| formula | symmetry | functional | lowest zone-center optical phonon frequency (negative if imaginary) [cm^-1] |
|---|---|---|---|
| Cu₅Pt₆Sb | Immm, No. 71 | PET-OMat-S (machine-learned potential) | 61.31 |
| Nb8V2Mo | C2/m | PBEsol | 95.45 |
| Sn₆V₆La | P6/mmm, No. 191 | SevenNet-l3i5 (machine-learned potential) | 63.57 |
| AgCu9 | C2/m | EAM (force field) | 77.49 |